DFT results

With hybrid DFT (HSE06), we obtain for Bi2O3 (P-421c) a calculated smallest direct gap of 2.635 eV and a median energy of the optical transitions of 6.750 eV. Measurements on it find a band gap of 2.58 eV (β, tetragonal).

With r²SCAN0, we obtain for CaB₂F₈ (P3̄m1) (+1.6% (0001) biaxial strain) a calculated smallest direct gap of 11.36 eV.

With HSE06+D3(BJ), we obtain for Ga₅Al₃Te₃Se₅ (P3m1) (sheared by +3.6% between the [112̄0] and [11̄00] axes) a calculated smallest direct gap of 1.170 eV.

Calculations on RbYSe2 (R-3m) with DFT (PBEsol) yield a calculated smallest direct gap of 2.568 eV.

Calculations on Rh₄Sb₄SeS₃ (R3) (+3% (0001) biaxial strain) with hybrid DFT (HSE06) yield a calculated smallest direct gap of 1.682 eV, a hole mass (harmonic mean over directions) of 0.346 m_e, an energy relative to the unstrained cell of 24.58 meV/atom and a mean in-plane stress, positive in tension of 6.889 GPa.

With evGW0@r²SCAN, we obtain for InNbF8 (Amm2) a calculated smallest direct gap of 8.369 eV and a median energy of the optical transitions of 15.57 eV.

With hybrid DFT (HSE06), we obtain for MgGaF₅ (magnesium gallium fluoride) (C2/c) (-3.6% (100) biaxial strain) a calculated smallest direct gap of 8.098 eV, a hole mass (harmonic mean over directions) of 3.746 m_e, an energy relative to the unstrained cell of 23.88 meV/atom and a mean in-plane stress, positive in tension of -9.107 GPa.

Calculations on Cs₅AuO₂Te (P4/mmm) (ε = +1.5% along [001], all other strain components zero) with DFT (PBEsol) yield a calculated smallest direct gap of 1.194 eV.

Calculations on SrSiCl6 (Fm-3m) (on the lattice of BaSiCl6) with DFT (r2SCAN) yield a calculated smallest direct gap of 2.982 eV.

Calculations on Zn2GeO4 (R-3) (-1% uniaxial strain along [0001]) with r²SCAN+D3(BJ) yield a calculated smallest direct gap of 2.768 eV. Experiment gives unstrained Zn2GeO4 (R-3) a band gap of 4.68 eV.

Calculations on C6H4BCl3N2S (C2/m) with r²SCAN+D3(BJ)+SOC yield a calculated smallest direct gap of 2.175 eV.

Calculations on 36H-SiC with TASK yield a calculated smallest direct gap of 3.692 eV. When SiC (cubic, F-43m) is measured, the smallest direct gap is 6.0 eV (300 K).